DFT results

LAK on r²SCAN geometries run on amorphous oxide of Ga and Zn in the atomic ratio 1:2, Zn atom (bonded to 4 O; to 5 O without the defect; 2.96 Å from the defect) at interstitial H (charge -1; as H on metal; nearest metals Zn at 1.7 Å, Ga at 1.7 Å, Zn at 2.7 Å, Zn at 3.0 Å and Zn at 3.1 Å) (remark: such values missed their lab check; a learned potential made the glass; usually not the lowest form at this charge; the sign means little, as η is near 1) finished: nuclear quadrupole coupling constant C_Q of ⁶⁷Zn = -8.3 MHz
transition-state theory with Eckart tunneling on ωB97M-V//ωB97X-D3(BJ) run on protolytic elimination of CH₄ from Ta(CH₃)₂(NH₂)Cl₂ + NH₃ to form Ta(CH₃)(NH₂)₂Cl₂ in the gas phase (remark: this method missed its lab check on rates) finished: common logarithm of the limiting high-pressure reaction probability per collision at 100 °C = -12.6, common logarithm of the limiting high-pressure reaction probability per collision at 200 °C = -11.1, common logarithm of the limiting high-pressure reaction probability per collision at 300 °C = -10.0, common logarithm of the limiting high-pressure reaction probability per collision at 400 °C = -9.2
r²SCAN+rVV10 run on α-cristobalite SiO2(101) with 4.9 single silanols per nm², band of the O-H stretch of weakly hydrogen-bonded OH bonded to Si (the lower in wavenumber of 2 such; one mode per cell) at the reacting site after the step O-SiMe3* + [AlMe2(OiPr)]2 → O-Al2Me3(OiPr)2* + SiMe4 (earlier: SiMe3(NMe2) binds at O-H and loses NMe2 as HNMe2), 1.6 nm² cell (remark: not checked against measurements; the product may have lower forms) finished: infrared intensity per cell for polarization perpendicular to the surface = 73 km/mol
collision-limit rate theory on PBE0-D3(BJ)//ωB97X-D3(BJ) run on vapor-phase ligand metathesis of TiH₂Br₂ with BH₃ giving TiH₃Br and BH₂Br (remark: not checked against measurements; no saddle was found, and the real rate may be far lower; the pair may be trapped as a complex) finished: upper-bound log₁₀[k∞(100 °C)/(cm³ molec⁻¹ s⁻¹)] = -25.3, upper-bound log₁₀[k∞(200 °C)/(cm³ molec⁻¹ s⁻¹)] = -21.8, upper-bound log₁₀[k∞(300 °C)/(cm³ molec⁻¹ s⁻¹)] = -19.4, upper-bound log₁₀[k∞(400 °C)/(cm³ molec⁻¹ s⁻¹)] = -17.8
r2SCAN meta-GGA run on substitutional P on the Ta site in amorphous Ta₄₀W₃₅Si₂₅, mean of the per-site values (remark: not checked against measurements; a learned potential made the glass; some hops differ from the host atom's; only 1 site gave a value; sites were chosen for an easy hop of the host's atom) finished: solute–vacancy binding energy for an adjacent Ta vacancy (positive = attraction) = 0.34 eV, excess activation energy of vacancy-mediated hopping over Ta's own (hop barrier difference less vacancy binding) = -0.47 eV
transition-state theory with Eckart tunneling on ωB97M-V//ωB97X-D3(BJ) run on gas-phase reaction Hf(CH3O)(MeCp)2(CH3) + HOSiH2OSiH2OH → Hf(OSiH2OSiH2OH)(CH3O)(MeCp)2 + CH4, path: direct proton transfer from the second OH; second reactant: a molecular model of a pair of neighbouring silanols; surface modeled: silica (remark: not checked against measurements; overstated, as the saddle lies below the reactants) finished: common logarithm of the limiting high-pressure reaction probability per collision at 100 °C = -9.4, common logarithm of the limiting high-pressure reaction probability per collision at 200 °C = -9.4, common logarithm of the limiting high-pressure reaction probability per collision at 300 °C = -9.3, common logarithm of the limiting high-pressure reaction probability per collision at 400 °C = -9.3
PBEsol on HSE06 geometries run on AlN, Mg–Y complex (Mg_Al–Y_Al), charge +1, spin 1, about C1 symmetry, nucleus: N with 3 Al at 1.90 to 1.94 Å and 1 Mg at 2.11 Å, 3.09 Å from the atom with the most spin finished: isotropic hyperfine parameter A_iso of ¹⁴N = 4.75 MHz, ¹⁴N dipolar HFCC A_dip (A∥ = A_iso + 2A_dip) = 10.1 MHz, e²Qq/h (¹⁴N) = 2.99 MHz, integrated spin magnetization in the atom's Voronoi volume = 0.431 electrons
PBE0-D3(BJ)/SMD//B3LYP-D4 run on breaking of the Si-O bond in a cluster model of SiO₂, SiF₃-OSiF₃, on reaction with HF₂⁻ in the aqueous phase, plus 3 explicit H2O, etchant conc. 1 M, proceeding associatively (remark: this method missed its lab check; rough, as its top isn't a saddle) finished: overall free-energy barrier ΔG‡ (25 °C, largest climb from the reactants or any earlier minimum) = 30.2 kJ/mol, log10 of the Eyring rate constant per bond (s⁻¹) at 25 °C and 1 M etchant = 7.5
r²SCAN ΔSCF on r²SCAN+rVV10 geometries run on adsorbate-free Au(111), surface Au atom (bonded to 9 Au, and to C of the adsorbate; 0.2 Å above the adsorbate-free surface's top heavy atom) beside the adsorbed product of the step AlMe3 → AlMe2* + Me*, adsorbed at an areal density of 0.86/nm² (remark: its lab check passed, but had no case like this; the real surface's full reconstruction is left out; the product may have lower forms) finished: Au 4f7/2 binding energy (referenced to the Fermi level, calibrated to one measured line) = 83.90 eV, Au 4f7/2 chemical shift referenced to the substrate's own Au 4f7/2 line = -0.04 eV, Au 4f7/2 CLS in the initial-state approximation, relative to the substrate peak = 0.24 eV, screening component of the substrate-referenced gold 4f7/2 binding-energy shift = -0.28 eV
DFT (PBEsol) run on adsorbate-free W(110), band of the symmetric W-O stretch of O bonded to C and two W (mixed with the Mo-C stretch of C bonded to Mo and O; 2 modes per cell) at the reacting site after the step Mo(CO)6 → Mo(CO)5* + CO*, cell area 1.1 nm² (remark: the product may have lower forms) finished: average bond length for the stretching mode = 2.116 Å
optB88-vdW//rev-vdW-DF2 run on reaction Al(N(CH3)2)(CH3O)* → Al(N(CH3)2)* + CH3O* on Al-terminated D023-ZrAl3(110) (remark: this method puts whole depositions too far uphill) finished: reaction energy relative to isolated adsorbed species, without coadsorbate interactions = 0.16 eV
r²SCAN+rVV10 on r²SCAN geometries run on CoSi₂ (Fm3̄m), cleavage along a (111) plane doped with Se at Si sites, fluorite prototype, 2.05 Se/nm² or 1 per 4 primitive cells in the plane, uncharged cell, cleavage between planes with d = 1.53 Å, Si outermost on both fracture surfaces (remark: not checked against measurements) finished: change in relaxed work of separation per Se atom (bulk-to-surface segregation energy, negative if embrittling) = -2.33 eV, relative change in relaxed cleavage energy compared with the pristine crystal = -19.9 %, ideal work of separation to form two relaxed surfaces = 3.08 J m-2
rev-vdW-DF2 on r²SCAN+rVV10 geometries run on amorphous As2Se3, one NH3 molecule, at one cell's lowest site, centred 2.97 Å from the nearest atom of the undisturbed glass, closest contact N to As 2.64 Å (remark: not checked against measurements; a learned potential made the glass) finished: incorporation energy E_inc (free-gas reference, negative means bound) = -0.49 eV
HSE06 on r²SCAN+rVV10 geometries run on a bilayer of boron phosphide on WSSe (Se-W-S from the bottom) in AbA Cb stacking, sites lettered from the bottom, anions in capitals, strained to a common lattice (remark: not checked against measurements) finished: calculated band gap = 1.3 eV
r²SCAN+rVV10 run on amorphous GaF₃, ligand transfer F* + TiCl4 → Cl* + TiFCl3, which hands Cl to a top Ga atom (originally bonded to 5 F), 1.39 nm² surface cell (remark: this method missed its lab check on barriers; a higher saddle may lie on the way; a ligand has nearly transferred in the adsorbed state; a lower path may exist; a more strongly bound state lies off this path; one site of one small amorphous model; the barrier may be largely the molecule's release from another site; the saddle may be that of another motion) finished: highest overall barrier between any state and a later state, with the desorption step counted = 0.87 eV
HSE06 at r²SCAN's lattice run on HfO₂ (Pca2₁), Ta–H complex (Ta_Hf–Hᵢ), charge 0, C1 symmetry, local vibrational mode: the 3rd highest of 3 finished: harmonic wavenumber ν̃ = 1218 cm-1
collision-limit rate theory on ωB97M-V//ωB97X-D3(BJ) run on gas-phase ligand exchange Al(CH3CH(CH3)O)(CH3)2 + Ga(CH3)3 → Al(CH3)3 + Ga(CH3CH(CH3)O)(CH3)2 (remark: not checked against measurements; no saddle was found, and the real rate may be far lower) finished: upper-bound log₁₀[k∞(100 °C)/(cm³ molec⁻¹ s⁻¹)] = -18.0, upper-bound log₁₀[k∞(200 °C)/(cm³ molec⁻¹ s⁻¹)] = -16.2, upper-bound log₁₀[k∞(300 °C)/(cm³ molec⁻¹ s⁻¹)] = -15.0, upper-bound log₁₀[k∞(400 °C)/(cm³ molec⁻¹ s⁻¹)] = -14.2
HSE06 ΔSCF on r²SCAN+rVV10 geometries run on bare β-Ga2O3(010), C atom (in C2H6Al; bonded to 3 H and Al, and to Ga of the surface) of reacted AlMe3 (split into C2H6Al (on Ga and O) and CH3 (on Ga)), coverage 0.73 per nm² (remark: not checked against measurements; the surface is metastable, as it has a lower form; other products may be lower) finished: C 1s core-level shift (CLS) referenced to C coordinated by 3 H and Al in the free AlMe3 molecule = 1.19 eV
LAK ΔSCF on r²SCAN geometries run on amorphous oxide of In and Ga in the atomic ratio 3:1, In atom (neighbours O at 2.06, 2.13, 2.16 and 2.19 Å; H at 1.87 Å; nearest metal Ga at 3.14 Å; 1.87 Å from the defect) at interstitial H (charge -1; as H on metal; nearest metals In at 1.9 Å, In at 2.0 Å, Ga at 2.7 Å, In at 3.2 Å and In at 3.2 Å) (remark: not checked against measurements; a learned potential made the glass; usually not the lowest form at this charge; includes a lasting rearrangement of the glass; without the cell's charged background, about 0.2 eV higher per unit of positive charge) finished: In 3d BE shift vs. mean In BE of the defect-free film = 0.05 eV
PW6B95-D3(BJ)//ωB97X-D3(BJ) run on gaseous Rh(NH2)Cl2 finished: ΔEST (singlet minus triplet) = 10.9 kJ/mol
optB88-vdW//rev-vdW-DF2 run on Ta(CH₃)₂(NH)* on the N-terminated ε-TaN(101̄1) surface (remark: the same calculation in rev-vdW-DF2 missed its lab check) finished: formation energy (reference phases: Ta(s), CH₄(g), NH₃(g), H₂(g)) = -1.90 eV
rev-vdW-DF2 run on Mg in place of one Si atom in the top plane of the Si/Ti-terminated TiSi(210) surface, axes b < c < a (remark: this method missed its lab check on pure metals) finished: formation energy of substitutional Mg on the Si site (referenced to the elemental solids) = 1.97 eV, E_seg (vs. equivalent site 5.0 Å deep, negative when this site is preferred) = -0.68 eV
DD-r²SCAN run on zinc-blende ZnS (F4̄3m), Ge at the Zn position (Ge_Zn), overall spin moment 1 μB when the defect charge is +1, 0 μB when it is 0 (remark: such values missed their lab check) finished: emission linewidth at 0 K for electron capture by the +1 charge state = 0.36 eV, free-to-bound emission linewidth at 0 K (hole capture in charge state 0) = 0.31 eV
r²SCAN with HSE06 band edges + a hydrogenic model with r²SCAN's band mass run on ordered Mg₀.₁₂₅Zn₀.₈₇₅Se (F4̄3m), Y at the Mg position (Y_Mg), ordered alloy, under the most favorable growth conditions for the defect, Δμ_Y = -2.95 eV and Δμ_Mg = -1.24 eV relative to the elemental phases (remark: not checked against measurements) finished: E_f(q = 0, EF = E_VBM) = 2.17 eV